InRh₂La₂ in P4/mbm
functional: r2SCAN
calculated energy band gap: 0.00 eV

InGa3AsSb3 in Cm
functional: HSE06
calculated energy band gap: 0.00 eV